| Compound | Case | Method | Result |
|---|---|---|---|
| Ge(100)-(2×1) with H-saturated dimers (1 H on each dimer Ge) | recoil ejection of Ge from the surface, kick along the outward normal to the Ge atom, which has 4 Ge-Ge bonds to the surface and lies 2.72 Å below the highest atom, 1.28 nm² cell at 0 K, one trajectory after a recoil of 10.96 eV | r²SCAN molecular dynamics | height gained by the germanium atom after 90.62 fs 3.54 Å; height gained by the germanium atom after 108.22 fs 4.02 Å; height gained by the germanium atom after 130.22 fs 4.53 Å; height gained by the germanium atom after 154.42 fs 5.01 Å; height gained by the germanium atom after 185.22 fs 5.52 Å; height gained by the germanium atom after 222.62 fs 6.02 Å |
| bare Si0.5Ge0.5(100), with buckled dimers (p(2×2)) | recoil ejection of Ge from the surface, kick along the outward normal to the Ge atom, which has 3 Ge-Ge and 1 Ge-Si bonds to the surface and lies 1.50 Å below the highest atom, 1.22 nm² cell at 0 K, one trajectory after a recoil of 9.73 eV | r²SCAN molecular dynamics | height gained by the germanium atom after 92.29 fs 3.53 Å; height gained by the germanium atom after 112.6 fs 4.03 Å; height gained by the germanium atom after 136.05 fs 4.51 Å; height gained by the germanium atom after 167.85 fs 5.04 Å; height gained by the germanium atom after 199.64 fs 5.50 Å |